First-principles data

formula, space group, system, method, result
cubic Rb2HgSe, "Fm-3m, #225", -, PBEsol, electron band mass 0.34 mₑ
BaNaMg2In2, P-3m1, on the lattice of BaCaMg2In2, r²SCAN, mean density of states in a window of roughly ±0.2 eV centred on EF 0.597 states/eV per atom; Drude plasma energy ħω_p averaged over directions 3.616 eV; ab-plane unscreened plasma frequency 4.053 eV; Drude ħω_p (c-axis component) 2.525 eV; ⟨ρλ⟩ (orientational average) 20.34 10⁻¹⁶ Ω m²; basal-plane ρλ 16.54 10⁻¹⁶ Ω m²